First-principles data

DFT-r2SCAN predicts that MgHf2Ti3N6 in C2/m has an unscreened plasma energy of the conduction electrons of 4.02 eV, a lowest of the three principal unscreened plasma energies of 3.41 eV, a lowest plasmon frequency of 14.89 eV, a LSPR quality factor −ε′/ε″ (λ = 633 nm) of 0.96, a solar-weighted absorptance of an optically thick sample of 41 % and a visible transmittance T_vis at a film thickness of 10 nm of 63 %.
r2SCAN+rVV10 predicts that Y2Te in Pnma has a resistivity–mean free path product along the worst axis of 42.7 ×10⁻¹⁶ Ω m² and a current spin polarisation P of -13 %.
DFT-HSE06 predicts that Tl3Ce3ZrSe8 in R-3m has a theoretical smallest valence-to-conduction band separation at the same k-point of 1.44 eV.
DFT-r2SCAN gives tetragonal Nb2TiV in P4/mmm, #123 a R at λ = 450 nm of 57 %, a R at λ = 550 nm of 52 %, a R at λ = 633 nm of 52 % and a R at λ = 650 nm of 53 %.